r²SCAN predicts that a (100)-oriented surface of Pd2Se3 (#59) (slab: large) has an adsorption energy of C by r2SCAN of 3.53 eV.